Simulation summary

Compound & Symmetry & Method & Result \\
\hline
(301) Nb$_5$W$_4$ surface & No. 139 & r²SCAN & specific surface energy 2.8 J/m^2 \\
Sn$_5$S$_7$ & No. 12 & r²SCAN+rVV10 & E$_f$ -0.5 eV/atom \\